{"compound": "Si(100)-(2×1) passivated with one Br per dimer atom (two per dimer)", "system": "etch step (*Si)2SiBr2 + Br(g) → (*Si)SiBr3 + *Si• (Br• breaking the Si-Si back bond; once the site has reacted with 1 Br2), 1.18 nm^2 surface supercell", "method": "HSE06-D3(BJ)//r2SCAN+rVV10", "remark": "this method missed its lab check on barriers; a barrierless path may exist; a lower path may exist; includes the strain of a crowded layer; one ligand starts as a bridge to another atom; other bonds change too; semilocal DFT tends to lower or remove radicals' barriers; the saddle covers only part of the step", "reverse reaction barrier [eV]": 0.92}
{"compound": "OH-terminated α-cristobalite SiO2(101), 4.9 single SiOH/nm²", "system": "reaction O-GaMe2* → O-Ga(CH2)* + CH4 (hydrogen transfer between ligands; following O-H* + GaMe3 → O-GaMe2* + CH4; the grafted Ga is bonded to one O and one OH of the surface), periodic surface cell, 1.63 nm²", "method": "ωB97M-V//r2SCAN+rVV10 with a CCSD(T) cluster correction", "remark": "not checked against measurements; a lower path may exist; other bonds change too", "ΔE‡_rev (adsorbed products) [eV]": 4.46}